| Crystal | Case | Theory | Remark | Energy of substitutional P relative to the lowest-energy P configuration there [eV] | Energy of the P_Ru–v_Ru pair above the most favourable P configuration there [eV] | Relative stability of the P interstitial/interstitialcy (energy above the lowest-energy P state there) [eV] |
|---|---|---|---|---|---|---|
| P diffusion along the coincident-site Ru(0001)/TiN(111) heterointerface (Ti-terminated TiN) | 16:13 surface unit cells, twist angle 13.9°, in-plane strain in TiN of 0.3% and 0.3% | r2SCAN | this method missed its lab check; an idealized interface | 0.00 | 1.36 | 2.24 |